DFT results

Hf2ZrNiPd3As4 (Pm, monoclinic), electrons by HSE06 + spin-orbit coupling → Seebeck coefficient at 300 K (doping 1e+18 per cm³) -8 μV/K, Seebeck coefficient at 300 K (doping 1e+19 per cm³) -8 μV/K, Seebeck coefficient at 300 K (doping 1e+20 per cm³) -10 μV/K, Seebeck coefficient at 300 K (doping 1e+21 per cm³) -21 μV/K
Na3AgO2 (sodium silver oxide) (Ibam, orthorhombic), electrons by HSE06 + spin-orbit coupling → Seebeck coefficient at 300 K (doping 1e+18 per cm³) -441 μV/K, Seebeck coefficient at 300 K (doping 1e+19 per cm³) -247 μV/K, Seebeck coefficient at 300 K (doping 1e+20 per cm³) -88 μV/K
NiPt2Se6 (nickel platinum selenide) (C2/m, monoclinic), holes by HSE06 + spin-orbit coupling → Seebeck coefficient at 300 K (doping 1e+18 per cm³) -102 μV/K, Seebeck coefficient at 300 K (doping 1e+19 per cm³) 197 μV/K, Seebeck coefficient at 300 K (doping 1e+20 per cm³) 133 μV/K, Seebeck coefficient at 300 K (doping 1e+21 per cm³) 21 μV/K
Mg5SeS4 (I4/mmm, tetragonal), electrons by r²SCAN + spin-orbit coupling → Seebeck coefficient at 300 K (doping 1e+18 per cm³) -455 μV/K, Seebeck coefficient at 300 K (doping 1e+19 per cm³) -261 μV/K, Seebeck coefficient at 300 K (doping 1e+20 per cm³) -91 μV/K, Seebeck coefficient at 300 K (doping 1e+21 per cm³) -25 μV/K
CaAl2Ge2 (calcium aluminum germanide) (P-3m1, trigonal), holes by r²SCAN + spin-orbit coupling (remark: The undoped crystal's own electrons and holes change the coefficient by 10 μV/K or more up to 10²⁰ per cm³ at 300 K, up to 10²⁰ at 600 K and up to 10²⁰ at 900 K, and the second set's often at heavier doping and lower temperature too. Those values, of which some even have their sign reversed, hang on the overlap, and on giving electrons and holes the same relaxation time. r2SCAN can close a real gap. HSE06 gives these bands no gap) → Seebeck coefficient at 300 K (doping 1e+18 per cm³) -50 μV/K, Seebeck coefficient at 300 K (doping 1e+19 per cm³) -48 μV/K, Seebeck coefficient at 300 K (doping 1e+20 per cm³) -17 μV/K, Seebeck coefficient at 300 K (doping 1e+21 per cm³) 26 μV/K
BaSr2CaSb2O (I4mm, tetragonal), holes by r²SCAN + spin-orbit coupling (remark: The undoped crystal's own electrons and holes change the coefficient by 10 μV/K or more up to 10¹⁸ per cm³ at 900 K, and the second set's often at heavier doping and lower temperature too. Those values hang on the gap, and on giving electrons and holes the same relaxation time. r2SCAN usually makes a gap too narrow. HSE06 gives these bands a gap of 1.27 eV) → Seebeck coefficient at 300 K (doping 1e+18 per cm³) 427 μV/K, Seebeck coefficient at 300 K (doping 1e+19 per cm³) 235 μV/K, Seebeck coefficient at 300 K (doping 1e+20 per cm³) 76 μV/K, Seebeck coefficient at 300 K (doping 1e+21 per cm³) 25 μV/K
4H-SiC (P63mc), holes by r²SCAN + spin-orbit coupling → Seebeck coefficient at 300 K (doping 1e+18 per cm³) 607 μV/K, Seebeck coefficient at 300 K (doping 1e+19 per cm³) 409 μV/K, Seebeck coefficient at 300 K (doping 1e+20 per cm³) 218 μV/K, Seebeck coefficient at 300 K (doping 1e+21 per cm³) 69 μV/K
Ba3La4O9 (barium lanthanum oxide) (R3, rhombohedral), holes by r²SCAN + spin-orbit coupling → Seebeck coefficient at 300 K (doping 1e+18 per cm³) 677 μV/K, Seebeck coefficient at 300 K (doping 1e+19 per cm³) 479 μV/K, Seebeck coefficient at 300 K (doping 1e+20 per cm³) 287 μV/K, Seebeck coefficient at 300 K (doping 1e+21 per cm³) 119 μV/K